Computed values

transition-state theory on r2SCAN+rVV10 (no better than guessing on published processes) run on clean TiN(100) vs. amorphous Si3N4 (4.3 NH2/nm², 4.3 NH/nm²), initial uptake of tricarbonyl(trimethylenemethane)ruthenium after the inhibitor 3-hexyne (100 Pa; a full layer wherever it stays), precursor at 10 Pa (remark: this method missed its lab check on sticking probabilities; first steps on ideal surfaces, not a film's selectivity; one patch of a glass that a learned potential made; the limits are for a further step that takes 1 s or no time; the slab has a lower form; this approach missed its lab check on selectivity; uptake on TiN(100) is rough) finished: lower limit of log10 of the uptake rate on TiN(100) over that on Si3N4 at 150 °C = -14.4, lower limit of log10 of the uptake rate on TiN(100) over that on Si3N4 at 250 °C = -14.1, lower limit of log10 of the uptake rate on TiN(100) over that on Si3N4 at 350 °C = -14.0, upper limit of log10 of the uptake rate on TiN(100) over that on Si3N4 at 150 °C = -5.5, upper limit of log10 of the uptake rate on TiN(100) over that on Si3N4 at 250 °C = -3.0, upper limit of log10 of the uptake rate on TiN(100) over that on Si3N4 at 350 °C = -2.9